Calculated properties

a collision-limit estimate on ωB97M(2)//PBE0-D3(BJ) run on gas-phase reaction Li(OMe) → Li + OMe (remark: not checked against measurements) finished: log10 of an upper bound on the high-pressure rate constant in s⁻¹ (200 °C) = -24.1, log10 of an upper bound on the high-pressure rate constant in s⁻¹ (300 °C) = -17.1, log10 of an upper bound on the high-pressure rate constant in s⁻¹ (400 °C) = -12.1
a collision-limit estimate on ωB97M-V//PBE0-D3(BJ) run on the gas-phase reaction TiCl3(NEtMe) → TiCl3 + NEtMe (remark: not checked against measurements; unsure, as CCSD(T) disagrees) finished: log10 of an upper bound on the high-pressure rate constant in s⁻¹ (200 °C) = -11.6, log10 of an upper bound on the high-pressure rate constant in s⁻¹ (300 °C) = -6.2, log10 of an upper bound on the high-pressure rate constant in s⁻¹ (400 °C) = -2.5
a collision-limit estimate on PBE0-D3(BJ) run on the gas-phase reaction SnMe3(Me-amd) → SnMe2(Me-amd) + Me, Me-amd: N,N'-dimethylacetamidinato (remark: not checked against measurements) finished: log10 of an upper bound on the high-pressure rate constant in s⁻¹ (200 °C) = -11.2, log10 of an upper bound on the high-pressure rate constant in s⁻¹ (300 °C) = -5.9, log10 of an upper bound on the high-pressure rate constant in s⁻¹ (400 °C) = -2.2
a collision-limit estimate on CCSD(T)//PBE0-D3(BJ) run on gas-phase reaction ZrCl3(OiPr) → ZrCl3 + OiPr (remark: not checked against measurements) finished: log10 of an upper bound on the high-pressure rate constant in s⁻¹ (200 °C) = -37.2, log10 of an upper bound on the high-pressure rate constant in s⁻¹ (300 °C) = -27.5, log10 of an upper bound on the high-pressure rate constant in s⁻¹ (400 °C) = -20.6
a collision-limit estimate on r2SCAN-D4//PBE0-D3(BJ) run on gas-phase reaction SbI3 → SbI2 + I (remark: not checked against measurements) finished: log10 of an upper bound on the high-pressure rate constant in s⁻¹ (200 °C) = -4.8, log10 of an upper bound on the high-pressure rate constant in s⁻¹ (300 °C) = -0.9, log10 of an upper bound on the high-pressure rate constant in s⁻¹ (400 °C) = 1.7
a collision-limit estimate on ωB97M-V//PBE0-D3(BJ) run on the gas-phase reaction Zr(OMe)4(PMe3) → Zr(OMe)4 + PMe3 (remark: not checked against measurements) finished: log10 of an upper bound on the high-pressure rate constant in s⁻¹ (200 °C) = 12.6
a collision-limit estimate on PBE0-D3(BJ) run on gas-phase reaction Ti(CH2tBu)Cl3 → TiCl3 + CH2tBu (remark: not checked against measurements) finished: log10 of an upper bound on the high-pressure rate constant in s⁻¹ (200 °C) = -2.5, log10 of an upper bound on the high-pressure rate constant in s⁻¹ (300 °C) = 1.4, log10 of an upper bound on the high-pressure rate constant in s⁻¹ (400 °C) = 4.1
a collision-limit estimate on CCSD(T)//PBE0-D3(BJ) run on gas-phase reaction SnMe3(SiCl3) → SnMe3 + SiCl3 (remark: not checked against measurements) finished: log10 of an upper bound on the high-pressure rate constant in s⁻¹ (200 °C) = -13.4, log10 of an upper bound on the high-pressure rate constant in s⁻¹ (300 °C) = -7.7, log10 of an upper bound on the high-pressure rate constant in s⁻¹ (400 °C) = -3.6
a collision-limit estimate on ωB97M(2)//PBE0-D3(BJ) run on gas-phase reaction GeF4(NHMe2) → GeF4 + HNMe2 (remark: not checked against measurements) finished: log10 of an upper bound on the high-pressure rate constant in s⁻¹ (200 °C) = 8.0, log10 of an upper bound on the high-pressure rate constant in s⁻¹ (300 °C) = 9.8, log10 of an upper bound on the high-pressure rate constant in s⁻¹ (400 °C) = 11.0
a collision-limit estimate on ωB97M(2)//PBE0-D3(BJ) run on gas-phase reaction PEt → P + Et (remark: not checked against measurements) finished: log10 of an upper bound on the high-pressure rate constant in s⁻¹ (200 °C) = -11.0, log10 of an upper bound on the high-pressure rate constant in s⁻¹ (300 °C) = -6.2, log10 of an upper bound on the high-pressure rate constant in s⁻¹ (400 °C) = -2.8
a collision-limit estimate on PBE0-D3(BJ) run on gas-phase reaction ReMe(CO)5 → ReMe(CO)4 + CO (remark: not checked against measurements) finished: log10 of an upper bound on the high-pressure rate constant in s⁻¹ (200 °C) = 0.7, log10 of an upper bound on the high-pressure rate constant in s⁻¹ (300 °C) = 3.9, log10 of an upper bound on the high-pressure rate constant in s⁻¹ (400 °C) = 6.1
a collision-limit estimate on CCSD(T)//PBE0-D3(BJ) run on the gas-phase reaction Pd(CO)2 → Pd(CO) + CO (remark: not checked against measurements) finished: log10 of an upper bound on the high-pressure rate constant in s⁻¹ (200 °C) = 1.8, log10 of an upper bound on the high-pressure rate constant in s⁻¹ (300 °C) = 4.4, log10 of an upper bound on the high-pressure rate constant in s⁻¹ (400 °C) = 6.2
a collision-limit estimate on r2SCAN-D4//PBE0-D3(BJ) run on gas-phase reaction CH3F → CH3 + F (remark: not checked against measurements) finished: log10 of an upper bound on the high-pressure rate constant in s⁻¹ (200 °C) = -31.7, log10 of an upper bound on the high-pressure rate constant in s⁻¹ (300 °C) = -23.2, log10 of an upper bound on the high-pressure rate constant in s⁻¹ (400 °C) = -17.1
a collision-limit estimate on CCSD(T)//PBE0-D3(BJ) run on gas-phase reaction AlMeCl2(OMe2) → AlMeCl2 + Me2O (remark: not checked against measurements) finished: log10 of an upper bound on the high-pressure rate constant in s⁻¹ (200 °C) = 5.0, log10 of an upper bound on the high-pressure rate constant in s⁻¹ (300 °C) = 7.2, log10 of an upper bound on the high-pressure rate constant in s⁻¹ (400 °C) = 8.8
a collision-limit estimate on CCSD(T)//PBE0-D3(BJ) run on gas-phase reaction Sn(OiPr)2 → Sn(OiPr) + OiPr (remark: not checked against measurements) finished: log10 of an upper bound on the high-pressure rate constant in s⁻¹ (200 °C) = -19.8, log10 of an upper bound on the high-pressure rate constant in s⁻¹ (300 °C) = -12.9, log10 of an upper bound on the high-pressure rate constant in s⁻¹ (400 °C) = -8.0
a collision-limit estimate on CCSD(T)//PBE0-D3(BJ) run on gas-phase reaction PdBr2 → PdBr + Br (remark: not checked against measurements; a ground state's spin is unsure) finished: log10 of an upper bound on the high-pressure rate constant in s⁻¹ (200 °C) = -5.2, log10 of an upper bound on the high-pressure rate constant in s⁻¹ (300 °C) = -1.5, log10 of an upper bound on the high-pressure rate constant in s⁻¹ (400 °C) = 1.0